Calculated properties

ordered NaIn0.5Ga0.5Se2 in I-4 by r²SCAN (remark: without LO-TO splitting) => highest zone-center phonon frequency 254 cm-1
Sn3FeMn2 in Cmmm by LDA (remark: without LO-TO splitting) => highest zone-center phonon frequency 285 cm-1
Mg2AsN3 in Cmce by PET-OMat-S (machine-learned potential) (remark: without LO-TO splitting) => highest zone-center phonon frequency 906 cm-1
Zn3Au2Sc2 in C2/m by PET-OMAD-S (machine-learned potential) (remark: without LO-TO splitting) => highest zone-center phonon frequency 224 cm-1
MoBaS3 in Pm-3m by HSE12 (remark: without LO-TO splitting) => highest zone-center phonon frequency 338 cm-1
IrGa2Al6 in P-62m by MACE-MPA-0 (machine-learned potential) (remark: without LO-TO splitting) => highest zone-center phonon frequency 300 cm-1
AlAg2Ca3 in P4/mmm by HISS (remark: without LO-TO splitting) => highest zone-center phonon frequency 215 cm-1
NbNa3O8 in I-42m by PBEsol (remark: without LO-TO splitting) => highest zone-center phonon frequency 904 cm-1